[GGA-PBEsol] Fr2PtI6, (111) film, about 13 Å thick (on the ordered crystal's own axes), with Rb for the outermost Fr: ionization potential = 5.51 eV
[SG4] Y2Se3 [#70], (001) slab, film 6.0 angstroms in thickness: ionization potential = 4.88 eV
[DFT-LDA] RbScTe2 [#166], (11-20) slab, film 8.5 angstroms in thickness: ionization potential = 4.41 eV
[HSE06+D3(BJ)] orthorhombic CuGeO3, atomically thin sheet, 2-layer (remark: not the ground state): ionization potential = 8.05 eV
[HISS] MgTi3O6, (11-20)-oriented film, thickness ≈ 8 Å, indices referred to the ordered cell, N substituted for the outermost O: ionization potential = 7.17 eV
[HSE] In2AlN3 [#164], (11-20) slab, film 9.4 angstroms in thickness: ionization potential = 4.90 eV
[r²SCAN] RbCaF3 [P4/mbm], (100) surface, 12.5 Å film: ionization potential = 7.67 eV
[PBEsol+D3(BJ)] SnGe2 [C2/m], (100) surface, 12.6 Å film, hydrogen-capped: ionization potential = 4.13 eV
[WC] CsAlSe2 [#15], (001) slab, film 16.6 angstroms in thickness: ionization potential = 5.00 eV
[r2SCAN+SOC] ThNF [#166], (10-10) slab, film 6.9 angstroms in thickness: ionization potential = 4.17 eV
[GGA-PBEsol] Bi2O2Se [C2/c], (100) surface, 16.5 Å film: ionization potential = 4.34 eV [measured: Bi2O2Se (I4/mmm): ionisation energy 5.1 eV (n-type, valence band level)]
[DFT-LDA] BaBiS2F [P4/nmm], (100) surface, 8.4 Å film: ionization potential = 5.29 eV
[HSE] SrCuBi [P-6m2], (11-20) surface, 13.6 Å film: ionization potential = 3.52 eV
[HISS] FrLiMgTe2 [I-4m2], (100) surface, 6.9 Å film (remark: doubtful: the cells may differ in a second way, such as a distortion that only some of them made, so their differences needn't come from the stated change): ionization potential = 4.93 eV
[HSEsol+SOC] Ba2AuP [R-3m], (11-20) surface, 18.5 Å film: ionization potential = 3.50 eV
[DFT-LDA] AgBS2 [#15], (001) slab, film 9.2 angstroms in thickness: ionization potential = 6.04 eV
[HSEsol] Hf3Pt2Se10 [#12], atomically thin sheet, 1 ML: ionization potential = 5.83 eV
[HISS] Bi2STeI2, neutral S-on-Te antisite in a sheet, 36-site supercell (remark: doubtful): ionization potential = 6.91 eV
[HISS] AcCN2F [#11], (010) slab, film 6.2 angstroms in thickness: ionization potential = 5.80 eV
[HSE] Sn3S4Se2, atomically thin sheet: ionization potential = 6.76 eV
[r²SCAN] LiZrRhSn [#216], (110) slab, film 4.5 angstroms in thickness: ionization potential = 3.08 eV
[HSE] BiSeBr, neutral vacancy on the Bi sublattice in a sheet, 36-site supercell (remark: doubtful): ionization potential = 7.13 eV
[r2SCAN+rVV10] CdGeBr4 [#12], atomically thin sheet, 1 ML: ionization potential = 6.67 eV
[GGA-PBEsol] CdZn2O3 [#9], (010) slab, film 5.0 angstroms in thickness: ionization potential = 5.45 eV
[r2SCAN+rVV10] CoTeMoO6, neutral vacancy on the O sublattice (1-fold site) in a sheet, 36-site supercell (remark: not the ground state; doubtful): ionization potential = 5.54 eV
[HSE] HfV2O6 [#12], (110) slab, film 9.7 angstroms in thickness: ionization potential = 6.62 eV
[GGA-PBEsol] MgCd2HgTe4, (11-20) film, about 9 Å thick: ionization potential = 5.29 eV
[BEEF-vdW] MgAgCl3 [P21/m], (001) surface, 17.7 Å film: ionization potential = 6.75 eV
[r²SCAN] LaYAsSb [#160], (11-20) slab, film 4.3 angstroms in thickness: ionization potential = 4.32 eV
[HSE] IrAlF6 [#148], (10-10) slab, film 4.3 angstroms in thickness: ionization potential = 8.51 eV
[r²SCAN] SrCl4 [#2], (100) slab, film 15.3 angstroms in thickness: ionization potential = 7.59 eV
[AM05] Rb2TlBr3 [#71], (100) slab, film 9.5 angstroms in thickness: ionization potential = 4.81 eV